When H at an interstitial site (H<sub>i</sub>) in edgarbaileyite (Hg<sub>6</sub>Si<sub>2</sub>O<sub>7</sub>) (in equilibrium with the host's decomposition products) is calculated with r2SCAN with HSE06 band edges (remark: further charges may be stable), the E<sub>f</sub>(q = +1, E<sub>F</sub> = E<sub>VBM</sub>) is -0.49 eV and the E<sub>f</sub>(q = 0, E<sub>F</sub> = E<sub>VBM</sub>) is 1.81 eV.

When a N atom occupying an O lattice site (NO) in witherite (barium carbonate) (#62) (growth environment most conducive to this defect, lattice site 4c (0.09, 0.25, 0.6)) is calculated with r2SCAN with HSE06 band edges (remark: further charges may be stable), the E<sub>f</sub>(q = 0, E<sub>F</sub> = E<sub>VBM</sub>) is 2.08 eV and the E<sub>f</sub>(q = -1, E<sub>F</sub> = E<sub>VBM</sub>) is 5.22 eV.

When a Se vacancy (VSe) in ordered Mg<sub>0.5</sub>Cd<sub>0.5</sub>Te<sub>0.25</sub>Se<sub>0.75</sub> (#5) (growth environment most conducive to this defect, lattice site 4c (0.25, 0.24, 0.26)) is calculated with r2SCAN+rVV10 with HSE06 band edges (remark: further charges may be stable), the E<sub>f</sub>(q = +2, E<sub>F</sub> = E<sub>VBM</sub>) is -0.44 eV and the E<sub>f</sub>(q = 0, E<sub>F</sub> = E<sub>VBM</sub>) is 2.02 eV.

We ran r2SCAN with HSE06 band edges on a F atom occupying a Te lattice site (FTe) in Cu<sub>2</sub>ZnSiTe<sub>3</sub>S (#8) (2a site at x = 0.62, y = 0, z = 0.21, growth conditions giving the lowest defect formation energy) and found that its E<sub>f</sub>(q = +1, E<sub>F</sub> = E<sub>VBM</sub>) is 1.01 eV, its E<sub>f</sub>(q = 0, E<sub>F</sub> = E<sub>VBM</sub>) is 2.09 eV and its E<sub>f</sub>(q = -1, E<sub>F</sub> = E<sub>VBM</sub>) is 3.20 eV.

When a Sr atom occupying an Ag lattice site (SrAg) in Ag<sub>2</sub>CdSnSe<sub>2</sub>S<sub>2</sub> (#42) (at the allowed chemical potentials that minimize its formation energy) is calculated with r2SCAN+rVV10 with HSE06 band edges, the E<sub>f</sub>(q = +1, E<sub>F</sub> = E<sub>VBM</sub>) is 0.80 eV, the E<sub>f</sub>(q = 0, E<sub>F</sub> = E<sub>VBM</sub>) is 1.69 eV and the E<sub>f</sub>(q = -1, E<sub>F</sub> = E<sub>VBM</sub>) is 3.24 eV.

We ran r2SCAN+rVV10 with HSE06 band edges on a F atom occupying an O lattice site (FO) in C<sub>12</sub>H<sub>16</sub>CaK<sub>2</sub>N<sub>12</sub>O<sub>16</sub> (#12) (Wyckoff position 4i (0.11, 0, 0.33), chemical potentials set by the decomposition products) and found that its E<sub>f</sub>(q = +1, E<sub>F</sub> = E<sub>VBM</sub>) is -2.58 eV, its E<sub>f</sub>(q = 0, E<sub>F</sub> = E<sub>VBM</sub>) is 2.48 eV and its E<sub>f</sub>(q = -1, E<sub>F</sub> = E<sub>VBM</sub>) is 5.63 eV.

We ran r2SCAN with HSE06 band edges on H at an interstitial site (H<sub>i</sub>) in Bi<sub>2</sub>W<sub>2</sub>O<sub>9</sub> (#60) (at the allowed chemical potentials that minimize its formation energy) and found that its E<sub>f</sub>(q = +1, E<sub>F</sub> = E<sub>VBM</sub>) is -1.90 eV.

When a C atom occupying a Sb lattice site (CSb) in ZnAlSbTe (#160) (at the allowed chemical potentials that minimize its formation energy) is calculated with r2SCAN+rVV10 with HSE06 band edges, the E<sub>f</sub>(q = 0, E<sub>F</sub> = E<sub>VBM</sub>) is 2.50 eV and the E<sub>f</sub>(q = -1, E<sub>F</sub> = E<sub>VBM</sub>) is 2.56 eV.